Computed values

Calculations on Ca substituting for Al next to H at an interstitial site in aluminum nitride (AlN) (charge +1, spin 1/2, about C1 symmetry, nucleus: Al with 4 N at 1.85 to 1.94 Å, 1.94 Å from the atom with the most spin) with DD-PBE0 on HSE06 geometries (remark: the isotropic part lacks core polarization) yield an isotropic ²⁷Al hyperfine coupling a of -22.0 MHz and an axial ²⁷Al hyperfine coupling b (A∥ = a + 2b) of 1.07 MHz.

With RPBE, we obtain for Pd at the coincidence interface of Ru(0001) with β-Si3N4(0001) (one solute atom per 1.58 nm², matched at 25:3 surface cells, rotated by 30°, Si3N4 strained by 2.6% and 2.6%) (remark: the same calculation in r2SCAN missed its lab check; an idealized interface, with no sites tried inside the Si3N4; the fracture surfaces are metastable; includes a transfer of charge that parted faces wouldn't have) a Rice-Wang change in the work of separation per solute atom (negative if embrittling) (solute on the Si3N4 fracture surface) of 0.55 eV.

With DFT (LDA), we obtain for perovskite-phase SrTiO3 with Ba occupying 4 of the Sr sites in 8 formula units (one quasi-random cell, (111) film clamped to the lattice of SrRuO3, space group Cc, pseudocubic axes a ≤ b ≤ c, single domain at 0 K and fixed strain) (remark: the same calculation in r2SCAN+rVV10 missed its lab check; for one orientation of the dopants; seems to include a switch that may be irreversible; the cell is polar, so this may be a frozen ferroelectric's response; r2SCAN+rVV10 missed a lab check of how strain shifts anatase's soft mode; omits the quantum motion that keeps real SrTiO3 non-polar) a polarization induced by 1 MV/cm (normal to the film, in the softer sense) of 41.31 μC/cm² and an energy density stored at 1 MV/cm (normal to the film, in the softer sense) of 4.91 J/cm³.

With transition-state theory on HSE06-D3(BJ)//r2SCAN+rVV10, we obtain for the etch step (*Si)(*SiH)2Si• + CH2F2(g) → (*Si)(*SiH)2SiF + CH2F(g) (the dangling bond taking F from CH2F2) on Si(110), with one H on each top Si atom (1.25 nm² cell) (remark: this method missed its lab check on barriers; semilocal DFT tends to lower or remove radicals' barriers) a log10 of the rate of crossing the barrier in s⁻¹ (from the gas at 1 Torr, per free site, 25 °C) of -14.9, a log10 of the rate of crossing the barrier in s⁻¹ (from the gas at 1 Torr, per free site, 250 °C) of -7.2, a log10 of the rate of crossing the barrier in s⁻¹ (from the gas at 1 Torr, per free site, 600 °C) of -2.9 and a log10 of the rate constant of crossing the barrier in s⁻¹ (from the adsorbed state, 25 °C) of -6.6.

With DFT-r2SCAN, we obtain for N-for-O substitution near the SiO2/Si3N4 interface (0.3 Å into the amorphous Si3N4 from interface 2, at a site bonded to 2 Si, Fermi level at the VBM of amorphous Si3N4, against N2 molecules and O2 molecules) (remark: one site in one model; not checked against measurements) a formation energy (charge +1) of 5.26 eV, a formation energy (charge 0) of 4.90 eV and a formation energy (charge -1) of 5.81 eV.

Calculations on the reaction AlCpI2* → AlI2* + (Cp)* on Al-terminated Ni2Al3(10-11) with r2SCAN+rVV10//rev-vdW-DF2 (remark: this method puts whole depositions too far uphill; an adsorbate's ring lies on the surface, and has nearly left its metal) yield a reaction energy (each species adsorbed separately) of -0.16 eV.

Calculations on the TS of the gas-phase oxygen-atom transfer Ir(CH2CHCH2)(CO)3 + N2O → IrO(CH2CHCH2)(CO)3 + N2 (singlet channel, step 1 out of 2) with ωB97X-D3(BJ) yield a N-O distance (bond that the reaction breaks) of 1.61 Å, a N-O Mayer bond order (bond that the reaction breaks) of 0.60, a Ir-O distance (bond that the reaction forms) of 2.51 Å and a Ir-O Mayer bond order (bond that the reaction forms) of 0.24.

Calculations on intergranular diffusion of Th along the Σ9 (114)[1-10] symmetric tilt boundary in fcc Ir with DFT-r2SCAN (remark: this method missed its lab check) yield a migration barrier of the pair of substitutional Th and a vacancy on Ir sites (along [1-10]) of 1.99 eV and a migration barrier of the pair of substitutional Th and a vacancy on Ir sites (along [22-1]) of 4.82 eV.

Calculations on an In atom (neighbours O at 2.19, 2.21, 2.22, 2.24, 2.26 and 2.45 Å; nearest metal Ga at 3.10 Å; 7.64 Å from the defect) at an O vacancy holding one H (charge 0; as H on metal; the missing O was bonded to 4 In; nearest metals In at 2.0 Å, In at 2.3 Å, In at 2.4 Å, Ga at 3.4 Å and Ga at 3.6 Å) in amorphous indium-gallium oxide (1:2 In:Ga) with DFT-r2SCAN (remark: a learned potential made the glass; it may ionize in a larger cell; this form is never the stable one in HSE06) yield a net s spin on the atom (in its PAW sphere) of 0.009 electrons, a net p spin on the atom (in its PAW sphere) of 0.001 electrons and a net d spin on the atom (in its PAW sphere) of 0.000 electrons.

With r2SCAN ΔSCF, we obtain for substitutional Bi next to substitutional P in germanium (Ge) (at the measured lattice, charge 0, atom: Ge with 1 P at 2.36 Å and 3 Ge at 2.45 to 2.47 Å, 2.4 Å from the defect) (remark: such values missed their lab check; one k-point can split like atoms by about 0.3 eV) a core-level Ge 2p binding-energy shift (relative to the perfect crystal) of 0.12 eV, an initial-state part of the Ge 2p shift (relative to the perfect crystal) of 0.15 eV and a final-state (screening) part of the Ge 2p shift (relative to the perfect crystal) of -0.03 eV.

With RPBE, we obtain for one Co adatom on strained Ag(111) (εxx = εyy = +3%) (remark: the same calculation in r2SCAN+rVV10 missed its lab check on metal adatoms) an adsorption energy from the free atom (negative if bound) of -1.909 eV.

With HISS, we obtain for interstitial O near the interface of SiO2 on the polar faces of 4H-SiC (0.7 Å into the amorphous SiO2 from interface 1, the Si face, (0001), of 4H-SiC against SiO2, bonded to 1 C + 1 Si at charge +2, bonded to 1 Si at charge -2, Fermi level at the VBM of 4H-SiC, against O2 molecules) (remark: one site in one model; not checked against measurements) a formation energy (charge +2) of -5.45 eV, a formation energy (charge +1) of -4.57 eV, a formation energy (charge 0) of -3.74 eV, a formation energy (charge -1) of 0.51 eV and a formation energy (charge -2) of 4.34 eV.